First-principles data

[r²SCAN] Ta4WTiC6 (tantalum tungsten titanium carbide) [C2/m], (100) biaxial strain, ε = +1.2%: largest W–ligand distance in the first coordination shell = 2.255 Å, ε⊥ (normal to the (100) plane) = -0.826 %
[revPBE+D3(BJ)] LiAlCl4 (lithium aluminum chloride) [P-4m2]: calculated bandgap = 1.9 eV
[r2SCAN+rVV10] ZrTaC2 (zirconium tantalum carbide) [R-3m], under +3.6% shear between [0001] and [1-100]: density of states within about 0.2 eV of the Fermi energy = 0.275 states/eV per atom, mean Fermi velocity ⟨vF⟩ = 7.593 10⁵ m/s
[GGA-PBEsol] Pb3Zr2HfO9 (lead zirconium hafnium oxide) [Pm]: hole conductivity effective mass (directional harmonic mean) = 0.566 m₀
[HSE06@PBE] CsLuSn2O6 (cesium lutetium tin oxide) [Amm2], under 1.5 GPa: calculated bandgap = 2.7 eV
[GGA-PBE] NbZr2O6 [I4/mmm], +1.2% biaxial strain in the (110) plane: density of states within about 0.2 eV of the Fermi energy = 0.565 states/eV per atom, E(ε) − E(0) = 4.971 meV atom⁻¹, direction-averaged in-plane stress σip (positive for tension) = 6.364 GPa
[r²SCAN] Mn3Ga [Pm-3n], +0.5% uniaxial strain along [111]: total magnetic moment per atom = 2.9 μB/atom [experimental value: unstrained Mn3Ga (D0_22, I4/mmm): saturation moment per atom 0.1 μB]
[GGA-PBEsol] ZrCrN2 (zirconium chromium nitride) [P-3m1] (remark: not the ground state): density of states within about 0.2 eV of the Fermi energy = 0.366 states/eV per atom, spin polarisation in the vicinity of the Fermi level = 46.71 %, maximum local spin moment = 2.217 μB